When low-temperature rhombohedral GaMo₄S₈ is calculated with r2SCAN meta-GGA, the average Bader volume of Ga is 12.6 Å^3, the average Bader volume of Mo is 12.8 Å^3 and the average Bader volume of S is 21.3 Å^3. We ran r²SCAN+rVV10 on Sr₂SbI (space group R3̄m) and found that its average Bader volume of Sr is 21.9 Å^3, its average Bader volume of Sb is 57.5 Å^3 and its average Bader volume of I is 55.9 Å^3. When TaV₂W₃Mo₆ (space group Cmmm) is calculated with r2SCAN meta-GGA, the average Bader volume of Ta is 16.4 Å^3, the average Bader volume of V is 11.6 Å^3, the average Bader volume of W is 16.3 Å^3 and the average Bader volume of Mo is 16.2 Å^3. When TlBaTeBr (space group R3̄m) is calculated with r²SCAN+rVV10, the average Bader volume of Tl is 37.1 Å^3, the average Bader volume of Ba is 28.4 Å^3, the average Bader volume of Te is 51.1 Å^3 and the average Bader volume of Br is 39.4 Å^3. When Sr₂ZnReO₆ (space group P2₁/c) is calculated with r2SCAN meta-GGA, the average Bader volume of Sr is 15.7 Å^3, the average Bader volume of Zn is 8.3 Å^3, the average Bader volume of Re is 9.1 Å^3 and the average Bader volume of O is 12.5 Å^3. When Hf₄NS₅ (space group C2/m) is calculated with r2SCAN meta-GGA, the average Bader volume of Hf is 12.3 Å^3, the average Bader volume of N is 13.6 Å^3 and the average Bader volume of S is 24.4 Å^3. When NiPtCrO₆ (space group P3̄1c) is calculated with r²SCAN+U, the average Bader volume of Ni is 8.6 Å^3, the average Bader volume of Pt is 11.6 Å^3, the average Bader volume of Cr is 6.6 Å^3 and the average Bader volume of O is 10.7 Å^3. When La₁₂AlSi₅ (space group Immm) is calculated with r2SCAN meta-GGA, the average Bader volume of La is 29.5 Å^3, the average Bader volume of Al is 43.1 Å^3 and the average Bader volume of Si is 30.1 Å^3. When Hf₂TiNiCu₂Al₃ (space group Amm2) is calculated with r2SCAN meta-GGA, the average Bader volume of Hf is 14.7 Å^3, the average Bader volume of Ti is 11.3 Å^3, the average Bader volume of Ni is 24.5 Å^3, the average Bader volume of Cu is 22.2 Å^3 and the average Bader volume of Al is 9.6 Å^3. When MnRh2 (space group Pnma) is calculated with r2SCAN meta-GGA, the average Bader volume of Mn is 10.3 Å^3 and the average Bader volume of Rh is 15.4 Å^3. When La₂Pd₂GeBi (space group P6̄m2) is calculated with r2SCAN meta-GGA, the average Bader volume of La is 23.1 Å^3, the average Bader volume of Pd is 24.3 Å^3, the average Bader volume of Ge is 25.5 Å^3 and the average Bader volume of Bi is 31.0 Å^3. When LaPdPtZn (space group R3m) is calculated with r2SCAN meta-GGA, the average Bader volume of La is 21.6 Å^3, the average Bader volume of Pd is 21.6 Å^3, the average Bader volume of Pt is 24.8 Å^3 and the average Bader volume of Zn is 14.3 Å^3. We ran r2SCAN meta-GGA on PbAl₃(BO₃)₄ (space group R32) and found that its average Bader volume of Pb is 16.3 Å^3, its average Bader volume of Al is 3.2 Å^3, its average Bader volume of B is 1.4 Å^3 and its average Bader volume of O is 12.6 Å^3. When A-type Pm₂O₃ is calculated with r2SCAN meta-GGA, the average Bader volume of Pm is 16.1 Å^3 and the average Bader volume of O is 14.3 Å^3. We ran r²SCAN+rVV10 on C9H8O2S (space group P21) and found that its average Bader volume of C is 12.1 Å^3, its average Bader volume of H is 5.8 Å^3, its average Bader volume of O is 17.8 Å^3 and its average Bader volume of S is 6.8 Å^3. We ran r2SCAN meta-GGA on La2Zn4Al3Sn (space group P-4m2) and found that its average Bader volume of La is 23.6 Å^3, its average Bader volume of Zn is 21.7 Å^3, its average Bader volume of Al is 15.4 Å^3 and its average Bader volume of Sn is 26.6 Å^3. We ran r²SCAN+U on CoMo2Sb2O10 (space group C2/c) and found that its average Bader volume of Co is 9.1 Å^3, its average Bader volume of Mo is 8.9 Å^3, its average Bader volume of Sb is 20.8 Å^3 and its average Bader volume of O is 13.3 Å^3. When Mg₃Ti₉O₂₀ (space group P1) is calculated with r²SCAN+U, the average Bader volume of Mg is 4.7 Å^3, the average Bader volume of Ti is 7.3 Å^3 and the average Bader volume of O is 14.4 Å^3. When ordered Sr₀.₂Ca₀.₈Pd (space group P4/mmm) is calculated with r2SCAN meta-GGA, the average Bader volume of Sr is 18.9 Å^3, the average Bader volume of Ca is 13.5 Å^3 and the average Bader volume of Pd is 29.9 Å^3. When NiRhZnIn (space group F4̄3m) is calculated with r2SCAN meta-GGA, the average Bader volume of Ni is 13.0 Å^3, the average Bader volume of Rh is 17.6 Å^3, the average Bader volume of Zn is 11.8 Å^3 and the average Bader volume of In is 14.7 Å^3. When Ba8NiPdAu2 (space group P2/m) is calculated with r2SCAN meta-GGA, the average Bader volume of Ba is 43.8 Å^3, the average Bader volume of Ni is 45.0 Å^3, the average Bader volume of Pd is 49.6 Å^3 and the average Bader volume of Au is 54.7 Å^3. We ran r2SCAN meta-GGA on Y₃Pd₂PtSn₃ (space group P6̄2m) and found that its average Bader volume of Y is 15.7 Å^3, its average Bader volume of Pd is 26.1 Å^3, its average Bader volume of Pt is 24.3 Å^3 and its average Bader volume of Sn is 24.0 Å^3. When Zr₆RhAu (space group Pm3̄) is calculated with r2SCAN meta-GGA, the average Bader volume of Zr is 17.7 Å^3, the average Bader volume of Rh is 28.1 Å^3 and the average Bader volume of Au is 29.1 Å^3. When Sr₃Ni₆Sb₄As₂ (space group Immm) is calculated with r2SCAN meta-GGA, the average Bader volume of Sr is 18.6 Å^3, the average Bader volume of Ni is 15.0 Å^3, the average Bader volume of Sb is 27.7 Å^3 and the average Bader volume of As is 21.7 Å^3.